DFT results

At the SevenNet-0+D3(BJ) (machine-learned potential) level, tetragonal barium titanate in P4mm, tetragonal (ε_[001] = -1.2%, uniaxial) shows a lowest optical phonon at the zone centre (negative if imaginary) of -127.5 cm⁻¹. According to EAM (force field), Co2AgAl in Fm-3m has a lowest optical phonon at the zone centre (negative if imaginary) of 164.3 cm⁻¹. At the PBEsol level, La2FeTiO6 in Fm-3m, cubic shows a lowest optical phonon at the zone centre (negative if imaginary) of -221.0 cm⁻¹. According to PBEsol, Na4H3F in P4/mmm, tetragonal has a lowest optical phonon at the zone centre (negative if imaginary) of 100.7 cm⁻¹. According to PET-MAD-S 1.6 (machine-learned potential), a sheet of CaPb3I8 (under an in-plane biaxial strain of +1.5%) has a lowest optical phonon at the zone centre (negative if imaginary) of 24.55 cm⁻¹. At the PBEsol+D3(BJ) level, hexagonal magnesium diboride (ε_[1-100] = +4.5%, uniaxial) shows a lowest optical phonon at the zone centre (negative if imaginary) of 333.1 cm⁻¹. According to PBE, GaAl5P6 in P3m1, trigonal has a lowest optical phonon at the zone centre (negative if imaginary) of 60.65 cm⁻¹, a mean electronic relative permittivity of 8.530, a long-wavelength refractive index (mean over directions) of 2.921 and a birefringence (extraordinary less ordinary index) of -0.012. At the r2SCAN level, LiCdAuSn in F-43m, cubic shows a lowest optical phonon at the zone centre (negative if imaginary) of 83.95 cm⁻¹. At the PBEsol+U level, rutile nickel fluoride shows a lowest optical phonon at the zone centre (negative if imaginary) of 64.50 cm⁻¹. At the rigid-ion Morse (force field) level, SnSiO4 in P2, monoclinic shows a lowest optical phonon at the zone centre (negative if imaginary) of 48.03 cm⁻¹. At the SevenNet-l3i5 (machine-learned potential) level, CoNiAl in I4mm, tetragonal (remark: doubtful: it relaxed to a cell whose proportions differ from the given one's by over 8%) shows a lowest optical phonon at the zone centre (negative if imaginary) of 186.9 cm⁻¹. At the PET-OMAD-S (machine-learned potential) level, InAlTe3 in P63/mmc, hexagonal shows a lowest optical phonon at the zone centre (negative if imaginary) of -79.44 cm⁻¹.